Q: What does ωB97X-D3(BJ) give for gaseous CH2FCHF⁺ (singlet, cation of: 1,2-difluoroethyl radical)?
A: The lowest net atomic charge on F from Hirshfeld population analysis is -0.03 e, the highest Hirshfeld charge on any F atom is 0.14 e, the sum of Hirshfeld atomic charges in the CH group is 0.52 e and the sum of Hirshfeld atomic charges in the CH2 group is 0.37 e.

Q: What does ωB97X-D3(BJ) give for gaseous CF3CF=CHF⁺ (doublet, cation of: (Z)-1,2,3,3,3-pentafluoropropene)?
A: The lowest net atomic charge on F from Hirshfeld population analysis is -0.01 e, the highest Hirshfeld charge on any F atom is 0.10 e, the sum of Hirshfeld atomic charges in the CH group is 0.40 e, the lowest Hirshfeld net atomic charge for carbon with no bonded hydrogen neighbour is 0.19 e, the max q_Hirshfeld(C not bonded to H) is 0.25 e and the minimum F atomic spin population (Hirshfeld) is 0.01.